DFT results

1. wurtzite AlN with Ca on 8.33% of the cation sites and Ti on 8.33% of the cation sites, (0001) film at +1% biaxial strain, one quasi-random Al40Ca4Ti4N48 cell: GGA-PBEsol (remark: the same calculation in r2SCAN+rVV10 missed its lab check) ε∞ (E ⊥ c) 5.17, out-of-plane optical dielectric constant (parallel to c) 5.50
2. cubic MgO in No. 225, boron incorporated on the magnesium sublattice paired with fluorine incorporated on the oxygen sublattice, in its lowest form at each charge: HSE06 hybrid DFT (remark: not checked against measurements) lowest eigenvalue of the elastic dipole tensor in charge state 0 (positive for lattice expansion) -1.2 eV, intermediate eigenvalue of the elastic dipole tensor in charge state 0 (positive for lattice expansion) 11.8 eV, P1 in the 0 charge state (elastic dipole principal values ordered P1 ≥ P2 ≥ P3, positive for dilatation of the crystal) 21.8 eV
3. (3 NH₂ + 1 NH₃) per 4 top Al atoms on AlN(0001), reaction N-H* + HfCpCl3 → N-HfCl3* + CpH (HfCpCl3 = trichloro(cyclopentadienyl)hafnium), 1.00 nm² cell: HSE06-D3(BJ)//r2SCAN+rVV10 (remark: not checked against measurements; the polar slab has an unscreened field) ΔE_rxn (separated reactants → adsorbed products) -1.31 eV, reaction energy including product desorption, relative to the separated reactants -0.94 eV, E_des of the gaseous product 0.37 eV
4. gaseous [Pb(NMe2)2]2: PBE0-D3(BJ) closest Pb-N separation between the central atom and its ligands 2.156 Å, maximum Pb-N distance between the central atom and its ligands 2.385 Å, q_IAO of the central Pb 0.70 e, q_Bader(Pb), central atom 1.07 e, central atom–central atom distance 3.578 Å
5. solid C8H18Cl4Si2 (SMILES CC(C)(C)[Si](Cl)(Cl)[Si](Cl)(Cl)C(C)(C)C), molecular crystal, space group P-1, 1 formula unit per primitive cell: r2SCAN+rVV10//rev-vdW-DF2 (remark: the same calculation in rev-vdW-DF2 missed its lab check on differences between like compounds; melting and decomposition are ignored) decadic logarithm of the saturation pressure p_sat in Pa at 25 °C -0.4, decadic logarithm of the saturation pressure p_sat in Pa at 50 °C 0.9, decadic logarithm of the saturation pressure p_sat in Pa at 100 °C 2.9, decadic logarithm of the saturation pressure p_sat in Pa at 150 °C 4.4, equilibrium sublimation temperature at p = 1 Torr 353 K
6. Ge-alloyed polar Pca2₁ ZrO₂ with Ge on 3.12% of cation sites, stress-free, one quasi-random Zr31GeO64 cell, single domain, axis 1 the long one and 3 along the polarization as counted from fluorite: r2SCAN meta-GGA (remark: not checked against measurements) piezoelectric coefficient d33 -1.9 pm/V, piezoelectric coefficient d31 -5.3 pm/V, piezoelectric coefficient d32 -2.9 pm/V, piezoelectric coefficient d15 -5.2 pm/V, piezoelectric coefficient d24 10.9 pm/V, clamped-film piezoelectric coefficient d33,f along c -4.14 pm/V
7. interstitial hydrogen in amorphous indium gallium oxide (In:Ga = 2:1), 180-atom sample no. 2: HISS + transition-state theory with r2SCAN prefactors (remark: a learned potential made the glass; the activation energy is too high, to judge by measurements) Ea of defect diffusion in charge state +1, 100–400 °C 1.22 eV, log10 of the diffusion pre-exponential factor D0 in cm²/s, charge state +1, 100 to 400 °C -1.2
8. amorphous 2:1:2 indium-gallium-zinc oxide, O atom (bonded to 1 In, 1 Ga and 2 Zn; 3.64 Å from the defect) at interstitial H (charge -1; as H on metal; nearest metals Ga at 1.7 Å, Ga at 1.8 Å, In at 2.7 Å, Zn at 3.0 Å and Ga at 3.3 Å): HSE06 on r2SCAN geometries (remark: such values missed their lab check; a learned potential made the glass; usually not the lowest form at this charge) ¹⁷O QCC (C_Q) 2.50 MHz